The Al-B pair (Al_C–B_C) in cubic diamond (carbon) (charge -1, spin 1/2, about C3v symmetry, nucleus: C with 1 B at 1.54 Å and 3 C at 1.54 Å, 1.54 Å from the atom with the most spin, mean of 3 alike) was studied in PBEsol on HSE06 geometries, where its isotropic ¹³C hyperfine coupling a equals -8.68 MHz, its axial ¹³C hyperfine coupling b (A∥ = a + 2b) equals 2.97 MHz and its net spin on the atom (in its Voronoi cell) equals 0.023 electrons.
Within rev-vdW-DF2, Si2H6* dissociation to 2 SiH3* on Mo(321) pre-covered with 6.3 Br atoms/nm² (surface cell area 1.11 nm²) (remark: this method missed its lab check on clean surfaces' barriers; the barrier may be far too high, as the path may not begin at the reactant's lowest pose; the layer rearranges into a higher form than its reference, and a lower one may exist; only an estimate, as no saddle converged) is found to have an energy of the transition state relative to the gas-phase reactant of -0.28 eV.
Mg on Ga's site with added H near the interface of amorphous Al2O3 on β-Ga2O3(-201) (depth 2.2 Å in β-Ga2O3 (from interface 1)) was studied in HSE06 hybrid DFT (remark: one site in one model; its depth differs with its charge; not checked against measurements), where its passivation reaction energy (negative if exothermic) exchanging atoms with H2 molecules (Fermi level at mid-gap of β-Ga2O3) equals -1.60 eV.
Within HSE06 on r²SCAN+rVV10 geometries, monoclinic (P21/c) HfO2 with Al on 6.25% of the cation sites and Nb on 6.25% of the cation sites (clamped to the polar phase's (001) plane at +2% biaxial strain, in its own lowest orientation, one quasi-random Hf28Al2Nb2O64 cell) (remark: not checked against measurements) is found to have a computed band gap (counting any defect levels) of 4.6 eV.
Within HSE06 hybrid DFT, O vacancy in the vicinity of the a-In2O3/a-HfO2 interface (0.6 Å deep in the a-In2O3 layer measured from interface 1, bonded to 1 Hf and 2 In) (remark: one site in one model; shallow levels aren't counted; a lower state of another sort isn't counted; a lower structure may be missing) is found to have a stable charge across the gap of amorphous In2O3 of 2 e.
Within r²SCAN+rVV10, a surface O atom (bonded to Si, and to Mo of the adsorbate; level with the adsorbate-free surface's top heavy atom) beside the adsorbed product of the step O-H* + O-MoCl4* → (O)2MoCl3* + HCl (earlier: MoCl5 binds at O-H and loses Cl as HCl) on amorphous SiO2 bearing 4.1 OH groups per square nanometer (surface coverage 0.69 nm⁻²) (remark: one small patch, and a learned potential made the glass; the surface is metastable, as it has a lower form; the product may have lower forms) is found to have a bond length O-Si of 1.67 Å and a bond length O-Mo (to the adsorbate) of 1.78 Å.
Within optB86b-vdW, a bilayer of GaSe-type Ga2SeTe (Te-Ga-Ga-Se from the bottom) on SnSe2 sliding from AbC AbbA to AbC BccB stacking (site letters run upward, cations lowercase and anions uppercase, layers constrained to equal in-plane lattice constants) (remark: not checked against measurements; rough, as the gap is nearly or fully closed) is found to have a change in the electrostatic potential step (vacuum above minus below) of 76.6 mV and a switchable 2D polarization (half the magnitude of the change in the vertical dipole per area) of 0.339 pC/m.
Within HSE06 hybrid DFT, vanadium (V, which isn't a vacancy) on Zn's site in wurtzite ZnO (P63mc) (in its lowest form at each charge) (remark: not checked against measurements) is found to have a change in formation energy at a hydrostatic volume change of -1.5% (charge +2, Fermi level at the valence band top) of 86 meV, a change in formation energy at a hydrostatic volume change of +1.5% (charge +2, Fermi level at the valence band top) of -87 meV, a change in formation energy at -2% biaxial strain in the (001) plane (charge +2, Fermi level at the valence band top) of 188 meV, a change in formation energy at +2% biaxial strain in the (001) plane (charge +2, Fermi level at the valence band top) of -218 meV, a change in formation energy at -1% strain under uniaxial stress along [100] in the most favourable orientation (charge +2, Fermi level at the valence band top) of 57 meV and a change in formation energy at +1% strain under uniaxial stress along [100] in the most favourable orientation (charge +2, Fermi level at the valence band top) of 0 meV.
An O atom (bonded to 1 In and 2 Ga at 1.85 to 2.11 Å) in amorphous indium-gallium oxide (1:5 In:Ga) (pristine structure from quench run 5) was studied in LAK on r²SCAN geometries (remark: such values missed their lab check; a learned potential made the glass), where its quadrupole coupling C_Q of ¹⁷O equals 4.57 MHz.
Within HSE06 on r²SCAN geometries, an O atom (bonded to 3 In and 1 Zn; 3.41 Å from the defect) at interstitial H (charge -1; as H on metal; nearest metals In at 1.8 Å, In at 1.9 Å, In at 2.8 Å, Ga at 3.1 Å and In at 3.5 Å) in amorphous In-Ga-Zn oxide (In:Ga:Zn = 5:1:6) (remark: such values missed their lab check; a learned potential made the glass; usually not the lowest form at this charge; includes a lasting rearrangement of the glass) is found to have a quadrupole coupling C_Q of ¹⁷O of -2.30 MHz.
Substitutional Zn on the Ga site at the Ga-core 30° Shockley partial in gallium(III) phosphide (F-43m) (Burgers vector 1/6⟨112⟩, line along ⟨110⟩, glide plane (111), core structure: glide set, with its core atoms paired along the line, one defect per 15.4 Å of line) was studied in r2SCAN meta-GGA (remark: this method missed its lab check in Si; includes the potential of a charged line, which depends on the cell), where its binding energy to the dislocation (positive if they attract, charge -1) equals -0.01 eV.
Ir on Al's site in α-Al2O3 (R-3c) (charge +3, spin 3/2, about C3 symmetry, nucleus: O with 4 Al at 1.83 to 2.03 Å, 3.48 Å from the atom with the most spin, mean of 3 alike) was studied in r²SCAN on HSE06 geometries, where its quadrupole coupling eQVzz/h of ¹⁷O equals 2.37 MHz and its net spin on the atom (in its Voronoi cell) equals 0.021 electrons.